Computed values

the reaction AlH2(CH2CHCH2)* → AlH(CH2CHCH2)* + H* on Al-terminated NiAl(100) by harmonic transition-state theory on r2SCAN+rVV10//rev-vdW-DF2 (remark: the same calculation in rev-vdW-DF2 missed its lab check on barriers) → log10(k_f/s⁻¹) at 200 °C 7.5, log10(k_f/s⁻¹) at 300 °C 8.6, log10(k_f/s⁻¹) at 400 °C 9.3, log10(k_rev/s⁻¹) at 300 °C, per site at unit coverages 8.7, log10 of the reactive uptake coefficient per gas-surface collision at T = 300 °C 0.0
α-quartz SiO2 [P3221], substitutional Au on the Si site (AuSi), most stable configuration of each charge state by HSE (remark: the supercell may bias an open shell's anisotropy; not checked against measurements) → strain derivative of the defect formation energy, dE_f/dε, for biaxial tension in the (001) plane, q = +1, E_F at the VBM -14 meV/%, strain derivative of the defect formation energy for uniaxial stress along [100] (tensile strain positive), charge state +1, E_F at the VBM, minimum over defect orientations -30 meV/%, strain coefficient of the formation energy (tension positive) for uniaxial loading along [100] with free lateral relaxation, most positive over orientations, charge +1, Fermi level at E_V 33 meV/%